HSE06-D3(BJ)//r2SCAN+rVV10 run on MgF2 in its bulk form (space group P42/mnm), etch reaction MgF2(s) + 2 Hhfac(g) → Mg(hfac)2(g) + 2 HF(g) (remark: only r2SCAN+rVV10 has a lab check's verdict) finished: overall reaction energy per removed atom = 2.32 eV
HSE06-D3(BJ)//r2SCAN+rVV10 run on surface-fluorinated monoclinic ZrO2(-111) (F coverage: 18.0 atoms/nm²), reaction Zr* + 4 F* + 4 Zn(C2H5)2(g) → Zr vacancy + Zr(C2H5)4(g) + 4 ZnF(C2H5)(g) at a top Zr atom (originally bonded to already come out onto the surface, 6.4 Å from its site, and has 6 F), with surface reconstruction, 1.33 nm² surface cell (remark: r2SCAN+rVV10 missed its lab check on which materials etch; the surface has many rebuilt forms, and lower ones may exist; the surface is metastable, as it has a lower form) finished: overall reaction energy per removed atom = 7.43 eV
RPBE//r2SCAN+rVV10 run on Cu(s) (space group Fm-3m), etch reaction Cu(s) + HCl(g) + NH3(g) → CuCl(NH3)(g) + 0.5 H2(g) (remark: only r2SCAN+rVV10 has a lab check's verdict) finished: overall reaction energy per removed atom = -0.06 eV
HSE06-D3(BJ)//r2SCAN+rVV10 run on amorphous Al2O3 with 7.2 F/nm², reaction Al* + 3 F* + 2 HI(g) → Al vacancy + AlFI2(g) + 2 HF(g) at a top Al atom (originally bonded to 2 O and 2 F), A = 1.11 nm² per surface cell (remark: r2SCAN+rVV10 missed its lab check on which materials etch; one patch of a glass that a learned potential made; the surface is metastable, as it has a lower form) finished: overall reaction energy per removed atom = 3.62 eV
rev-vdW-DF2//r2SCAN+rVV10 run on α-AlF3(11-20) surface, reaction Al* + 3 F* + 2 Al(CH3)3(g) → Al vacancy + 3 AlF(CH3)2(g) at a top Al atom (originally bonded to 5 F), A = 1.39 nm² per surface cell (remark: r2SCAN+rVV10 missed its lab check on which materials etch) finished: overall reaction energy per removed atom = 2.95 eV
r2SCAN+rVV10 run on clean Y2O3(111) slab with the bixbyite structure, reaction Y* + 3 HCl(g) + 2 CO(g) → Y vacancy holding 3 H + YCl3(CO)2(g) at a top Y atom (originally bonded to 5 O), A = 1.94 nm² per surface cell (remark: not checked against measurements) finished: overall reaction energy per removed atom = -1.43 eV
HSE06-D3(BJ)//r2SCAN+rVV10 run on β-ZrF4(100), reaction Zr* + 4 F* + 2 CH4(g) → Zr vacancy + ZrF2(CH3)2(g) + 2 HF(g) at a top Zr atom (originally bonded to 6 F), 1.54 nm² cell (remark: r2SCAN+rVV10 missed its lab check on which materials etch) finished: overall reaction energy per removed atom = 7.72 eV
RPBE//r2SCAN+rVV10 run on amorphous AlOF, reaction Al* + 3 F* + 3 Sn(acac)2(g) → Al vacancy + Al(acac)3(g) + 3 SnF(acac)(g) at a top Al atom (originally bonded to 4 F and 2 O), in a rebuilt form of the surface, 1.39 nm² cell (remark: r2SCAN+rVV10 missed its lab check on which materials etch; one site of one small amorphous model) finished: overall reaction energy per removed atom = 1.14 eV
rev-vdW-DF2//r2SCAN+rVV10 run on In2O3 in its bulk form (space group Ia-3), etch reaction 1/2 In2O3(s) + 3 HCl(g) + 2 CO(g) → InCl3(CO)2(g) + 1.5 H2O(g) (remark: only r2SCAN+rVV10 has a lab check's verdict) finished: overall reaction energy per removed atom = -0.90 eV
HSE06-D3(BJ)//r2SCAN+rVV10 run on AgCl (100) surface, reaction Ag* + Cl* + NH3(g) → Ag vacancy + AgCl(NH3)(g) at a top Ag atom (originally bonded to 4 Cl), A = 1.81 nm² per surface cell (remark: not checked against measurements; the whole slab distorted, so it may not be the real surface) finished: overall reaction energy per removed atom = 1.55 eV
HSE06-D3(BJ)//r2SCAN+rVV10 run on CoO in its bulk form (space group Fm-3m), etch reaction CoO(s) + 2 HCOOH(g) → Co(HCOO)2(g) + H2O(g) (remark: only r2SCAN+rVV10 has a lab check's verdict) finished: overall reaction energy per removed atom = 0.99 eV
rev-vdW-DF2//r2SCAN+rVV10 run on β-Ga2O3(010) slab with a fluorinated surface holding 11.6 F per nm², reaction Ga* + 3 F* + 2 CH3COOH(g) → Ga vacancy + GaF(CH3COO)2(g) + 2 HF(g) at a top Ga atom (originally bonded to 3 F and 2 O), A = 1.37 nm² per surface cell (remark: r2SCAN+rVV10 missed its lab check on which materials etch; the surface is metastable, as it has a lower form) finished: overall reaction energy per removed atom = 3.37 eV
HSE06-D3(BJ)//r2SCAN+rVV10 run on ZnF2 (110) surface, reaction Zn* + 2 F* + CH4(g) → Zn vacancy + ZnF(CH3)(g) + HF(g) at a top Zn atom (originally bonded to 5 F), A = 1.65 nm² per surface cell (remark: r2SCAN+rVV10 missed its lab check on which materials etch) finished: overall reaction energy per removed atom = 4.14 eV
ωB97M-V//r2SCAN+rVV10 run on GaF3(01-12) surface with one added formula unit of GaF3, reaction Ga* + 3 F* + Hacac(g) → GaF2(acac)(g) + HF(g) at the added Ga atom (originally bonded to 6 F), A = 2.01 nm² per surface cell (remark: r2SCAN+rVV10 missed its lab check on which materials etch) finished: overall reaction energy per removed atom = 1.69 eV
RPBE//r2SCAN+rVV10 run on NiCl2 (10-14) surface, reaction Ni* + 2 Cl* + CF3COOH(g) → Ni vacancy + NiCl(CF3COO)(g) + HCl(g) at a top Ni atom (originally bonded to 5 Cl), A = 1.44 nm² per surface cell (remark: r2SCAN+rVV10 missed its lab check on which materials etch) finished: overall reaction energy per removed atom = 1.89 eV
r2SCAN+rVV10 run on fluorinated monoclinic HfO2(-111), with 18.3 F per nm², reaction Hf* + 4 F* + SiCl4(g) → Hf vacancy + HfF3Cl(g) + SiFCl3(g) at a top Hf atom (originally bonded to already come out onto the surface, 6.3 Å from its site, and has 6 F), in a rebuilt form of the surface, 1.31 nm² cell (remark: this method missed its lab check on which materials etch; the surface has many rebuilt forms, and lower ones may exist; the surface is metastable, as it has a lower form) finished: overall reaction energy per removed atom = 2.49 eV
ωB97M-V//r2SCAN+rVV10 run on LaCl3 (10-10) surface, reaction La* + 3 Cl* + NH3(g) → La vacancy + LaCl3(NH3)(g) at a top La atom (originally bonded to 8 Cl), A = 1.96 nm² per surface cell (remark: not checked against measurements) finished: overall reaction energy per removed atom = 4.14 eV
ωB97M-V//r2SCAN+rVV10 run on clean wurtzite ZnO(10-10) surface, reaction Zn* + 2 Hdmae(g) → Zn vacancy holding 2 H + Zn(dmae)2(g) (dmae = 2-dimethylaminoethoxide) at a top Zn atom (originally bonded to 3 O), A = 1.34 nm² per surface cell (remark: r2SCAN+rVV10 missed its lab check on which materials etch) finished: overall reaction energy per removed atom = -0.23 eV
rev-vdW-DF2//r2SCAN+rVV10 run on β-ZrF4(100) surface, reaction Zr* + 4 F* + SiH4(g) → Zr vacancy + ZrHF3(g) + SiH3F(g) at a top Zr atom (originally bonded to 6 F), A = 1.54 nm² per surface cell (remark: r2SCAN+rVV10 missed its lab check on which materials etch) finished: overall reaction energy per removed atom = 3.67 eV
rev-vdW-DF2//r2SCAN+rVV10 run on MgCl2 (10-14) surface, reaction Mg* + 2 Cl* + HBr(g) → Mg vacancy + MgClBr(g) + HCl(g) at a top Mg atom (originally bonded to 5 Cl), A = 1.56 nm² per surface cell (remark: r2SCAN+rVV10 missed its lab check on which materials etch) finished: overall reaction energy per removed atom = 2.99 eV
rev-vdW-DF2//r2SCAN+rVV10 run on CoCl2 in its bulk form (space group R-3m), etch reaction CoCl2(s) + Hhfac(g) → CoCl(hfac)(g) + HCl(g) (remark: only r2SCAN+rVV10 has a lab check's verdict) finished: overall reaction energy per removed atom = 1.59 eV
RPBE//r2SCAN+rVV10 run on SnF4 in its bulk form (space group I4/mmm), etch reaction SnF4(s) + 2 pyridine(g) → SnF4(py)2(g) (py = pyridine) (remark: only r2SCAN+rVV10 has a lab check's verdict) finished: overall reaction energy per removed atom = -1.29 eV
HSE06-D3(BJ)//r2SCAN+rVV10 run on CdF2 (111) surface, reaction Cd* + 2 F* + SiCl4(g) → Cd vacancy + CdFCl(g) + SiFCl3(g) at a top Cd atom (originally bonded to 7 F), A = 1.50 nm² per surface cell (remark: r2SCAN+rVV10 missed its lab check on which materials etch) finished: overall reaction energy per removed atom = 2.85 eV
ωB97M-V//r2SCAN+rVV10 run on LaF3 (0001) surface, reaction La* + 3 F* + 3 HCOOH(g) → La vacancy + La(HCOO)3(g) + 3 HF(g) at a top La atom (originally bonded to 9 F), A = 1.33 nm² per surface cell (remark: r2SCAN+rVV10 missed its lab check on which materials etch) finished: overall reaction energy per removed atom = 6.18 eV
RPBE//r2SCAN+rVV10 run on bulk YF3 (space group Pnma), etch reaction YF3(s) + H2(g) → YHF2(g) + HF(g) (remark: only r2SCAN+rVV10 has a lab check's verdict) finished: overall reaction energy per removed atom = 4.90 eV
HSE06-D3(BJ)//r2SCAN+rVV10 run on HfF4 in its bulk form (space group C2/c), etch reaction HfF4(s) + HCl(g) → HfF3Cl(g) + HF(g) (remark: only r2SCAN+rVV10 has a lab check's verdict) finished: overall reaction energy per removed atom = 2.50 eV
rev-vdW-DF2//r2SCAN+rVV10 run on bulk FeCl2 (space group C2/m), etch reaction FeCl2(s) + PMe3(g) → FeCl2(PMe3)(g) (remark: only r2SCAN+rVV10 has a lab check's verdict) finished: overall reaction energy per removed atom = 0.51 eV
RPBE//r2SCAN+rVV10 run on ScF3(100) (6-fold coordinated site), reaction Sc* + 3 F* + 3 SiCl4(g) → Sc vacancy + ScCl3(g) + 3 SiFCl3(g) at a top Sc atom (originally bonded to 6 F), A = 1.62 nm² per surface cell (remark: r2SCAN+rVV10 missed its lab check on which materials etch; includes a rearrangement of the surface; the vacancy's form may be peculiar to r2SCAN+rVV10) finished: overall reaction energy per removed atom = 3.32 eV